First-principles data

r2SCAN predicts that ScRuN (space group Amm2, no. 38) has a ΔH_f of -1.2 eV/atom.
r2SCAN+rVV10 predicts that ZrNiP (space group I4_1md, no. 109) has a ΔH_f of -1.3 eV/atom.